A 2D form of TaWS3Se was studied in mBEEF, where its average DOS within approximately ±0.4 eV of the Fermi level equals 0.403 states/eV per atom.

Within HSE06 hybrid DFT, Ba substituting for Sr (15-fold site) in Sr3Ir2Ga4 (C2/m) (1 in 12) is found to have an average DOS within approximately ±0.4 eV of the Fermi level of 0.492 states/eV per atom.

Co_Cu in La2AuCu2 (P4/mbm, #127) (on 1 of 12 sublattice sites) was studied in r2SCAN+rVV10, where its average DOS within approximately ±0.4 eV of the Fermi level equals 0.708 states/eV per atom.

Si_Cr in C11b Cr2Al (on 1 of 18 sublattice sites) was studied in HSE06 hybrid DFT, where its average DOS within approximately ±0.4 eV of the Fermi level equals 0.441 states/eV per atom.

Cu3In (Immm, #71) was studied in DFT (PBEsol), where its average DOS within approximately ±0.4 eV of the Fermi level equals 0.271 states/eV per atom.

Zn_Co (site 1 of 7) in Co7Pd4Ni3 (P3m1, #156) (dopant: Zn, 14.3%) was studied in DFT (PBEsol), where its average DOS within approximately ±0.4 eV of the Fermi level equals 1.180 states/eV per atom, its spin polarisation of the electronic states near the Fermi level equals -58.49 %, its total magnetic moment per cell equals 13.24 μB and its maximum local spin moment equals 1.857 μB.

Cu5ZnO8 (F-43m) was studied in r2SCAN meta-GGA, where its average DOS within approximately ±0.4 eV of the Fermi level equals 0.348 states/eV per atom, its spin polarisation of the electronic states near the Fermi level equals 56.56 % and its maximum local spin moment equals 0.949 μB.

Within optB88-vdW, Xe_i[0] in Sc3PtZn3Si2 (P31m, #157) (calculated in a cell of 27 atoms) is found to have an average DOS within approximately ±0.4 eV of the Fermi level of 0.390 states/eV per atom.